When Hf2TiGe (Cmcm) is calculated with LDA+SOC, the density of electronic states g(E) within roughly 0.2 eV on either side of the Fermi level is 0.851 states/eV per atom.